{"formula": "AgCl3Cs", "sg": "I4/mmm", "xc": "r²SCAN", "remark": "doubtful", "average DOS within approximately ±0.4 eV of the Fermi level [states/eV per atom]": 0.228}
{"formula": "Al3Ir", "sg": "P63/mmc", "case": "Bi dopant on an Ir site, Bi doping level: 25%", "xc": "PBEsol", "average DOS within approximately ±0.4 eV of the Fermi level [states/eV per atom]": 0.270}
{"formula": "AlLaPt", "sg": "Pnma", "xc": "r²SCAN-L", "average DOS within approximately ±0.4 eV of the Fermi level [states/eV per atom]": 0.533}
{"formula": "AlNiSc", "sg": "P31m", "case": "Ga dopant on an Al site, site fraction 1/9", "xc": "PBEsol", "average DOS within approximately ±0.4 eV of the Fermi level [states/eV per atom]": 0.705}
{"formula": "Ti10Ga6C", "sg": "P-31m", "xc": "PBEsol", "average DOS within approximately ±0.4 eV of the Fermi level [states/eV per atom]": 0.921, "Hill-averaged shear modulus G_H [GPa]": 76.02, "VRH Young's modulus [GPa]": 191.5, "c11 [GPa]": 249.9, "c12 [GPa]": 100.6, "c13 [GPa]": 81.22}
{"formula": "Ag3Al4AuSr2", "sg": "P-4m2", "case": "neutral He interstitial defect, calculated in a cell of 30 atoms", "xc": "HSE06", "average DOS within approximately ±0.4 eV of the Fermi level [states/eV per atom]": 0.381}
{"formula": "CsTcCl6", "sg": "R-3m", "case": "neutral Tc vacancy, 32-atom cell", "xc": "LDA", "average DOS within approximately ±0.4 eV of the Fermi level [states/eV per atom]": 1.169}
{"formula": "ordered LaAgSi0.5Sn0.5", "sg": "P3m1", "xc": "PBEsol", "average DOS within approximately ±0.4 eV of the Fermi level [states/eV per atom]": 0.299}
{"formula": "MoVS4", "case": "I substituting for S (next to 2 Mo and 1 V) in a sheet, 1 in 24", "xc": "vdW-DF3-opt2", "average DOS within approximately ±0.4 eV of the Fermi level [states/eV per atom]": 0.472}
{"formula": "Ru2Rh3CoAl6", "sg": "I4/mmm", "xc": "SCAN+rVV10", "remark": "doubtful", "average DOS within approximately ±0.4 eV of the Fermi level [states/eV per atom]": 0.257}
{"formula": "GaLa2Ni2", "sg": "C2/c", "case": "Zn dopant on a Ga site, site fraction 1/6", "xc": "HISS", "average DOS within approximately ±0.4 eV of the Fermi level [states/eV per atom]": 0.495}
{"formula": "VCo3", "sg": "Pm-3m", "case": "Nb substituting for Co, 8.33% Nb", "xc": "r²SCAN", "average DOS within approximately ±0.4 eV of the Fermi level [states/eV per atom]": 0.941}
{"formula": "Nb5Ta2Ti", "sg": "I4/mmm", "xc": "PBEsol", "average DOS within approximately ±0.4 eV of the Fermi level [states/eV per atom]": 1.490}
{"formula": "HfN6NbTi4", "sg": "P3m1", "case": "neutral vacancy on the N sublattice (site 5 of 6), calculated in a cell of 48 atoms", "xc": "HSE06", "average DOS within approximately ±0.4 eV of the Fermi level [states/eV per atom]": 0.326}
{"formula": "Al4Co3Ni3Ta2", "sg": "I4/mmm", "xc": "HSE06", "average DOS within approximately ±0.4 eV of the Fermi level [states/eV per atom]": 0.462, "TaCo3Al2–TaNi3Al2 mixing energy (P4/mmm endmembers as reference) [meV atom⁻¹]": 25.39}
{"formula": "Zr5Pb3As", "sg": "P63/mcm", "case": "Sn substituting for As, 1 in 4", "xc": "PBEsol", "average DOS within approximately ±0.4 eV of the Fermi level [states/eV per atom]": 0.531}
{"formula": "MoNi4Si4Ti3", "sg": "Pm", "xc": "r²SCAN", "average DOS within approximately ±0.4 eV of the Fermi level [states/eV per atom]": 0.594}
{"formula": "InSn", "sg": "Pmmn", "case": "Zn dopant on an In site, Zn doping level: 12.5%", "xc": "LDA", "average DOS within approximately ±0.4 eV of the Fermi level [states/eV per atom]": 0.452}
{"formula": "Pt3AuSb8", "sg": "R-3", "case": "Sn substituting for Sb (next to 1 Au, 2 Pt and 1 Sb), 1 in 16", "xc": "OFR2", "average DOS within approximately ±0.4 eV of the Fermi level [states/eV per atom]": 0.265}
{"formula": "Ti6Sn2O", "sg": "Fm-3m", "case": "neutral Ti interstitial, 36-atom cell", "xc": "HSE06", "average DOS within approximately ±0.4 eV of the Fermi level [states/eV per atom]": 0.645}
{"formula": "Ag4BaMg6", "sg": "P-6m2", "case": "neutral antisite Ag on the Mg sublattice (12-fold site), calculated in a cell of 33 atoms", "xc": "N12", "average DOS within approximately ±0.4 eV of the Fermi level [states/eV per atom]": 0.528}
{"formula": "BiLa3O", "sg": "R-3m", "case": "H dopant on an O site, site fraction 1/9", "xc": "PBEsol", "average DOS within approximately ±0.4 eV of the Fermi level [states/eV per atom]": 1.041}
{"formula": "C13Nb7PTa7V7", "sg": "R3", "xc": "revTPSS", "average DOS within approximately ±0.4 eV of the Fermi level [states/eV per atom]": 0.478}
{"formula": "hcp Ru", "sg": "P63/mmc", "case": "Cu substituting for Ru, under +1.6% of biaxial strain in the (0001) plane, 6.25% Cu", "xc": "r²SCAN-L", "average DOS within approximately ±0.4 eV of the Fermi level [states/eV per atom]": 0.955}
{"formula": "Zr2Si (dizirconium silicide)", "sg": "I4/mcm", "case": "Cu dopant on a Si site, site fraction 1/8", "xc": "r²SCAN", "average DOS within approximately ±0.4 eV of the Fermi level [states/eV per atom]": 0.675}
{"formula": "C6Nb2Ta3V", "sg": "C2/m", "case": "neutral vacancy on the Nb sublattice, calculated in a cell of 36 atoms", "xc": "TM", "average DOS within approximately ±0.4 eV of the Fermi level [states/eV per atom]": 0.343}
{"formula": "CaCuO2", "sg": "P4/mmm", "xc": "MS-B86bl", "average DOS within approximately ±0.4 eV of the Fermi level [states/eV per atom]": 0.168}
{"formula": "AuNiY", "sg": "P21/c", "xc": "HSE12s", "average DOS within approximately ±0.4 eV of the Fermi level [states/eV per atom]": 0.499}
{"formula": "hexagonal tungsten mononitride", "sg": "P-6m2", "case": "Re dopant on a W site, site fraction 1/18", "xc": "r²SCAN-L", "average DOS within approximately ±0.4 eV of the Fermi level [states/eV per atom]": 0.433}
{"formula": "Bi2CuIn2", "sg": "C2/c", "xc": "PBEsol", "remark": "doubtful", "average DOS within approximately ±0.4 eV of the Fermi level [states/eV per atom]": 0.382}
{"formula": "As2GeSc6Te3", "sg": "P-1", "case": "neutral antisite Ge on the Sc sublattice (next to 2 As, 1 Ge and 3 Te), calculated in a cell of 36 atoms", "xc": "r²SCAN+SOC", "average DOS within approximately ±0.4 eV of the Fermi level [states/eV per atom]": 0.354}
{"formula": "C3Si4Sn3", "sg": "P1", "case": "B dopant on a C site (site 3 of 3), site fraction 1/9", "xc": "LDA", "average DOS within approximately ±0.4 eV of the Fermi level [states/eV per atom]": 0.135}